reaction Cu(P(CH3)3)(Cp)* → Cu(Cp)* + P(CH3)3* on Al-terminated θ-CuAl2(001) precovered with 21.9 Cu per nm², surface cell area 1.83 nm² by harmonic transition-state theory on rev-vdW-DF2 (remark: this method missed its lab check on clean surfaces' barriers; the layer has a lower arrangement that the search missed; the layer is metastable; may be too fast, as any rise to the separated fragments isn't counted) -> log10 of the reaction probability per gas-surface collision at 300 °C 0.0
one fluorine atom introduced into the amorphous Ta₇₅Si₂₅ structure, averaged over structural models by r2SCAN (remark: not checked against measurements; a most stable site has a host atom moved to another place, and a lower one may have been missed; a learned potential made the glass) -> zero-point vibrational correction to the heat of solution at the most favorable site, from F₂ gas 0.04 eV, zero-point energy correction to the activation energy for diffusion -0.02 eV
OH-covered a-InGaZnO₄ with 6.9 OH nm⁻², reaction O-H* + O-Ta(NtBu)(NEt2)2* → (O)2Ta(NtBu)(NEt2)* + HNEt2 (later ligand exchange; following O-H* + Ta(NtBu)(NEt2)3 → O-Ta(NtBu)(NEt2)2* + HNEt2; the grafted Ta is bonded to two O of the surface), 1.16 nm² surface cell by transition-state theory on rev-vdW-DF2//r2SCAN+rVV10 (remark: r2SCAN+rVV10 missed its lab check on barriers; a higher saddle may lie on the way; a lower path may exist; one patch of a glass that a learned potential made; the products lie above the transition state) -> log10[k(100 °C)/s⁻¹] 1.6, log10[k(200 °C)/s⁻¹] 3.8, log10[k(300 °C)/s⁻¹] 5.3, log10[k(400 °C)/s⁻¹] 6.3
ferroelectric strontium bismuth tantalate, B atom occupying an O lattice site, lattice site of multiplicity 8 and Wyckoff letter b, bonded to 1 Ta, bond lengths averaging 1.89 Å by HSE06 (remark: a charge may not be stable; a lower state may be missing) -> maximum stable charge state 5 e, lowest stable charge state q -3 e